## bare monoclinic HfO2(-111), C atom (in C3H9OSi; bonded to 3 H and Si; C-Si 1.86 Å; one of 2 alike) of reacted SiMe3(OH) (split into C3H9OSi (on Hf) and H (on O)), coverage 0.76 per nm²
r²SCAN ΔSCF on r²SCAN+rVV10 geometries results
remark: not checked against measurements; other products may be lower
core-level C 1s binding-energy shift (relative to C bonded to 3 H and Si in gaseous SiMe3(OH)): -0.94 eV
initial-state part of the C 1s shift (relative to C bonded to 3 H and Si in gaseous SiMe3(OH)): 0.06 eV
final-state (screening) part of the C 1s shift (relative to C bonded to 3 H and Si in gaseous SiMe3(OH)): -1.00 eV

## TaN(100) (cubic, clean, distorted), C atom (bonded to 3 H and Al, and to Ta of the surface) of intact adsorbed AlMe2Cl, adsorbate coverage of 0.65 per nm²
PBEsol ΔSCF on r²SCAN+rVV10 geometries results
remark: not checked against measurements; the thin slab distorts; the surface is metastable, as it has a lower form; the slab is probably too thin, so it may be 0.4 eV off
vacuum-referenced C 1s BE shift (adsorbate-free substrate's work function added) from the vapor-phase Me2AlCl value for C with bonds to 3 H and Al: -1.92 eV